Calculated properties

r2SCAN+rVV10 predicts that the etch step (*O)SiF3 + PF3(g) → *OPF2 + SiF4(g) (PF3 breaking the last Si-O back bond; once the site has reacted with 2 HF) on amorphous SiO2 with 4.1 OH per nm² (at the Si that starts bonded to F at 1.56, F at 1.57, F at 1.57 and O at 1.60 Å, whose 1.60 Å bond breaks, 1.45 nm² cell) (remark: one patch of a glass that a learned potential made; one site of one small amorphous model; the surface is metastable, as it has a lower form) has an O–P distance of the newly created bond at the product geometry of 1.61 angstrom.